First-principles data

formula & case & functional & remark & result \\
\hline
reaction Ru(dmbd)(CO)3* → Ru(CH3C(CH)C(CH2)CH3)(CO)3* + H* on Ru/Si-terminated CsCl-type RuSi(110) precovered with 1.2 dmbd per nm² & 1.7 nm² cell, dmbd: 2,3-dimethylbutadiene & rev-vdW-DF2 & this method missed its lab check on clean surfaces' barriers & activation energy from the adsorbed reactant 1.12 eV; apparent activation energy relative to the gas-phase reactant 0.36 eV; coverage-induced shift of the transition-state energy from its clean-surface value, both relative to the gas phase 0.16 eV \\
monoclinic HfO$_2$ & interstitial Co atom, charge +1, spin 1, about Ci symmetry, nucleus: Co with 4 O at 2.00 to 2.04 Å and 2 Hf at 2.48 Å, part of the defect and with the most spin & r2SCAN on HSE06 geometries & - & Voronoi spin population of the atom 1.873 electrons \\
a-TiO$_2$ with an OH site density of 4.1 sites/nm² & reaction O-H* + MoCl5 → O-MoCl4* + HCl at a full inhibitor layer of bis(dimethylamino)dimethylsilane (bound by SiMe2(NMe2)2 + H* → SiC4H12N* + C2H7N; 2.0 per nm²), surface cell area 1.46 nm², p = 10 Pa & transition-state theory on rev-vdW-DF2//r2SCAN+rVV10 & not checked against measurements; one patch of a glass that a learned potential made; the adsorbed precursor is ionized, so this holds only at about one per cell; with estimated vibrations & E$_a$(from adsorbed state, 400 °C) in the Arrhenius rate law 0.54 eV; log10 of the surface reaction rate constant relative to the adsorbed state, k in s⁻¹, T = 400 °C 8.5 \\
amorphous multicomponent oxide with In, Ga and Zn cations in a mole ratio of 5:1:3 & Zn atom (bonded to 4 O; 3.30 Å from the defect) at an O vacancy holding one H (charge +1; as H on metal; the missing O was bonded to 2 In and 2 Zn; nearest metals Zn at 1.7 Å, In at 2.5 Å, In at 2.7 Å, Zn at 2.8 Å and Ga at 3.1 Å) & r2SCAN & not checked against measurements; a learned potential made the glass; includes a lasting rearrangement of the glass; without the cell's charged background, about 0.2 eV higher per unit of positive charge; with the core hole its sign may differ & Zn 1s binding energy shift in the initial-state approximation, relative to the Zn mean in the pristine film 0.08 eV; initial-state ΔBE(Zn 1s) vs. the same atom without the defect -0.57 eV \\
gaseous Rh(EtCp)(C2H4) & name: (ethylcyclopentadienyl)(ethylene)rhodium & ωB97M-V without VV10//ωB97X-D3(BJ) & not checked against measurements & orientationally averaged static electronic polarizability 20.5 Å^3 \\
bare (100)-oriented copper surface & ordered monolayer of the phosphonic acid C8H19O3P (R-PO(OH)2 → RPO3* + H2, R = octyl), packing density 4.51 molecules/nm², 2 per supercell & rev-vdW-DF2 & not checked against measurements & grafting energy per molecule from the vapour onto the ungrafted surface (favourable when negative) -1.57 eV; reaction energy per unit area relative to the uncoated surface and gas-phase molecules (negative = favorable) -7.1 eV/nm²; work function Φ of the uncoated substrate 4.81 eV \\
pair of identically oriented InSe monolayers stacked as AbbA BccB & out-of-plane pressure of 4 GPa, stacking labeled bottom to top, anions in uppercase & HSE06 on r2SCAN+rVV10 geometries & not checked against measurements & site-averaged interlayer electrostatic potential difference φ$_{upper}$ − φ$_{lower}$ -0.7 mV \\
glassy GeO$_2$ & reaction Ge-O + H2 → Ge-H + H-O of one molecule with one Ge-O bond, single typical site: bond length 1.75 Å, Ge under attack with 4 O neighbors, departing O with 2 Ge neighbors and a bond angle of 132° & r2SCAN+rVV10 & this method missed its lab check on reaction energies; a learned potential made the glass; reducing the cations instead may be far more favourable & net reaction energy E$_{rxn}$ (reference: molecule in vacuum and empty glass matrix, negative values favorable) 0.42 eV \\